Computed values

Crystal; Space group; Case; Method; Remark; ω_max(Γ) [cm^-1]
K2Li2SeTe; P4mm; +1.2% uniaxial strain along [110]; HSE; without LO-TO splitting; 347
Cu1 Si1 Sn2 Sr1; I4mm; lattice fixed to that of SrPtSn2Si; r²SCAN; without LO-TO splitting; 306
Ir1 P1 Ti1; F-43m; -; GGA-PBEsol; without LO-TO splitting; 292
Al1 Ga2 N5 Y2; R3m; -; PET-MAD-S 1.6 (machine-learned potential); without LO-TO splitting; 769
Mo1 Ru2 Si1; P4/mmm; -; PET-MAD-S 1.6 (machine-learned potential); without LO-TO splitting; 357
NiAlGe; F-43m; -; PET-OMAD-S (machine-learned potential); without LO-TO splitting; 294
ordered Cd0.75Zn0.25Se; R3m; -; GGA-PBEsol; without LO-TO splitting; 221
NbCo2Cu; Fm-3m; -1.5% biaxial strain in the (001) plane; r²SCAN; without LO-TO splitting; 256
Cd1 Sn1 Sr1 Zn2; Imm2; -; PET-MAD-S 1.6 (machine-learned potential); without LO-TO splitting; 188
Au1 Hf2 Mn1; P4/mmm; -; GGA-PBEsol; without LO-TO splitting; 221
Ga3BP4; P-4m2; +0.75% biaxial strain in the (001) plane; GGA-PBEsol; without LO-TO splitting; 629
Hf1 Se3 Te1 Zr1; P3m1; -; rev-vdW-DF2; without LO-TO splitting; 248
Cu1 F3; C2/m; -; HSE06+D3(BJ); without LO-TO splitting; 528
ordered In0.4Ga0.6P; R3m; -; GGA-PBEsol; without LO-TO splitting; 373
CrIr3; Pm-3m; +1.5% biaxial strain in the (110) plane; PET-OMat-S (machine-learned potential); without LO-TO splitting; 177
cubic BaFeO3; Pm-3m; +1.2% biaxial strain in the (111) plane; r²SCAN; without LO-TO splitting; 441
C1 Cu3; P6_322; -; vdW-DF-C09; without LO-TO splitting; 634
ordered Ga0.25Al0.75As; P-43m; -3% (001) biaxial strain; GGA-PBEsol; without LO-TO splitting; 391
Cd2SSe; I41/amd; -0.75% biaxial strain in the (001) plane; CHGNet 0.3.0 (machine-learned potential); without LO-TO splitting; 146
Ba2 In2 O5; C2/m; -; SevenNet-l3i5 (machine-learned potential); without LO-TO splitting; 538
Ca6 S5 Te1; C2/m; -; GGA-PBEsol; without LO-TO splitting; 279
Al1 As3 Ga1 In2 N1; Pmm2; -; GGA-PBEsol; without LO-TO splitting; 492
Ga1 Mg1 Ru1; Pmmm; -; HSE; without LO-TO splitting; 313
Al1 Ba1 F1 Si1; P4/nmm; -; PET-MAD-S 1.6 (machine-learned potential); without LO-TO splitting; 402
Bi2 Co1 O6; P-31m; -; r²SCAN; without LO-TO splitting; 510
O2 Y1; P-1; -; PET-OMAD-S (machine-learned potential); without LO-TO splitting; 1010
BaAg2GaGe; I4mm; -; DFT-LDA; without LO-TO splitting; 201
F; C2/m; at a pressure of 3 GPa; optB86b-vdW; without LO-TO splitting; 947
As1 Bi1 Mg4 N6; Cm; -; r²SCAN; without LO-TO splitting; 777
Al1 Nb1 O4; F-43m; lattice fixed to that of GaNbO4; BLYP; without LO-TO splitting; 900
Cd2V2O7; C2/m; -; GGA-PBEsol; without LO-TO splitting; 913
Be1 Se2 Te2 Zn3; Pmm2; -; GGA-PBEsol; without LO-TO splitting; 477